{"formula": "GeRuSiO6", "sg": "P-31m, No. 162", "xc": "r²SCAN", "formation energy [eV/atom]": -1.79}
{"formula": "HfLaSbO5", "sg": "P2, No. 3", "xc": "r2SCAN+rVV10", "volume [Å³/atom]": 14.8}
{"formula": "GaInS", "sg": "Cmcm, No. 63", "xc": "r2SCAN+rVV10", "density [g/cm³]": 5.20, "energy above competing phases [meV/atom]": 158, "cohesive energy [eV/atom]": 3.28, "states at Fermi level [per eV per atom]": 0.23}
{"formula": "Au4YP2F", "sg": "P1, No. 1", "xc": "r2SCAN+rVV10", "volume [Å³/atom]": 18.4}
{"formula": "Pt2IrFe", "sg": "I4/mmm, No. 139", "xc": "r²SCAN", "largest atomic moment [μB]": 3.44, "magnetisation [T]": 1.00, "size of the spin polarisation at Fermi level [%]": 18, "lead of parallel spins over the best other order [meV per magnetic atom]": 60}
{"formula": "Al8Fe4Sc", "sg": "I4/mmm, No. 139", "xc": "r²SCAN", "lead of the best altermagnetic order over the best other [meV per magnetic atom]": -10.9}
{"formula": "Mo4AlN5", "sg": "I4/mmm, No. 139", "xc": "r²SCAN", "volume [Å³/atom]": 9.7}
{"formula": "ZrSe4", "sg": "P21/m, No. 11", "xc": "r2SCAN+rVV10", "formation energy [eV/atom]": -0.95}
{"formula": "Ba2Mn2Be2As2Te3", "sg": "I-4m2", "xc": "r2SCAN+rVV10", "volume [Å³/atom]": 25.2}
{"formula": "Ga2YLaO6", "sg": "C2/c, No. 15", "xc": "r²SCAN", "volume [Å³/atom]": 14.3}
{"formula": "Bi3Ag5Sr", "sg": "P1, No. 1", "xc": "r²SCAN", "formation energy [eV/atom]": -0.20}
{"formula": "CoVScB6", "sg": "Pmma, No. 51", "xc": "the RPA on the bulk modulus (on r2SCAN's orbitals)", "bulk modulus by the RPA [GPa]": 237}